First-principles data

MgZr4C2N3 (Immm), dilute Cu solute by r2SCAN -> ΔV_rel(Cu) 1.8 Å^3